Simulation summary

InZnAg2Sc4 (No. 166) by r2SCAN meta-GGA => colour CIELAB (L*) 72, colour CIELAB (a*) -1, colour CIELAB (b*) 0.00, colour CIELAB (C*) 1
BiBaO3 (No. 12) by r2SCAN meta-GGA => colour CIELAB (L*) 48, colour CIELAB (a*) 15, colour CIELAB (b*) 11, colour CIELAB (C*) 18
TlYLi2 (No. 225) by r2SCAN meta-GGA => colour CIELAB (L*) 73, colour CIELAB (a*) 0.00, colour CIELAB (b*) -3, colour CIELAB (C*) 3
PdCu3Au4 (P4/mmm) by r2SCAN meta-GGA => colour CIELAB (L*) 83, colour CIELAB (a*) 1, colour CIELAB (b*) 9, colour CIELAB (C*) 9
Ir3Ru5 (No. 65) by r2SCAN meta-GGA => colour CIELAB (L*) 89, colour CIELAB (a*) 0.00, colour CIELAB (b*) 0.00, colour CIELAB (C*) 0.00
Sr2RhPdAl4 (Amm2) by r2SCAN meta-GGA => colour CIELAB (L*) 75, colour CIELAB (a*) 8, colour CIELAB (b*) 13, colour CIELAB (C*) 15
Li3CmAs2 (P-3m1) by r2SCAN meta-GGA => colour CIELAB (L*) 69, colour CIELAB (a*) -2, colour CIELAB (b*) 6, colour CIELAB (C*) 6
Pb3Ca (No. 221) by r2SCAN meta-GGA => colour CIELAB (L*) 92, colour CIELAB (a*) 1, colour CIELAB (b*) 1, colour CIELAB (C*) 2
CrTiGe (No. 189) by r2SCAN meta-GGA => colour CIELAB (L*) 78, colour CIELAB (a*) 2, colour CIELAB (b*) 1, colour CIELAB (C*) 2
Pt3IrLa2Si4 (No. 115) by r2SCAN meta-GGA => colour CIELAB (L*) 73, colour CIELAB (a*) 2, colour CIELAB (b*) 2, colour CIELAB (C*) 3
Pd8Sn2P (C2/m) by r2SCAN meta-GGA => colour CIELAB (L*) 79, colour CIELAB (a*) -1, colour CIELAB (b*) 4, colour CIELAB (C*) 4
Ti2Hf3Sc (No. 189) by r2SCAN meta-GGA => colour CIELAB (L*) 80, colour CIELAB (a*) -1, colour CIELAB (b*) -1, colour CIELAB (C*) 1
PdMo2Ti3 (No. 123) by r2SCAN meta-GGA => colour CIELAB (L*) 81, colour CIELAB (a*) 0.00, colour CIELAB (b*) 6, colour CIELAB (C*) 6
PtGe (No. 12) by r2SCAN meta-GGA => colour CIELAB (L*) 77, colour CIELAB (a*) -2, colour CIELAB (b*) -1, colour CIELAB (C*) 2
Cu5Pd (No. 38) by r2SCAN meta-GGA => colour CIELAB (L*) 84, colour CIELAB (a*) 2, colour CIELAB (b*) 4, colour CIELAB (C*) 5
AuAs2 (No. 58) by r2SCAN meta-GGA => colour CIELAB (L*) 80, colour CIELAB (a*) -2, colour CIELAB (b*) -1, colour CIELAB (C*) 2
Rh3CaO4 (No. 223) by r2SCAN meta-GGA => colour CIELAB (L*) 61, colour CIELAB (a*) -4, colour CIELAB (b*) 0.00, colour CIELAB (C*) 4
In2Pt7Sr3 (No. 166) by r2SCAN meta-GGA => colour CIELAB (L*) 82, colour CIELAB (a*) -2, colour CIELAB (b*) 4, colour CIELAB (C*) 4
Zn5Au6Ni (No. 71) by r2SCAN meta-GGA => colour CIELAB (L*) 88, colour CIELAB (a*) 1, colour CIELAB (b*) 9, colour CIELAB (C*) 9
FeBaAsO (No. 129) by r2SCAN meta-GGA => colour CIELAB (L*) 53, colour CIELAB (a*) 7, colour CIELAB (b*) -10, colour CIELAB (C*) 13
Sc3Ni20B6 (Fm-3m) by r2SCAN meta-GGA => colour CIELAB (L*) 79, colour CIELAB (a*) 1, colour CIELAB (b*) 6, colour CIELAB (C*) 7
Mg9Ca2Ba (No. 166) by r2SCAN meta-GGA => colour CIELAB (L*) 87, colour CIELAB (a*) 0.00, colour CIELAB (b*) 2, colour CIELAB (C*) 2
Sc5ZrNi6 (Cmmm) by r2SCAN meta-GGA => colour CIELAB (L*) 67, colour CIELAB (a*) 2, colour CIELAB (b*) -2, colour CIELAB (C*) 3
Ti2AgAl (P4/mmm) by r2SCAN meta-GGA => colour CIELAB (L*) 75, colour CIELAB (a*) 1, colour CIELAB (b*) -1, colour CIELAB (C*) 1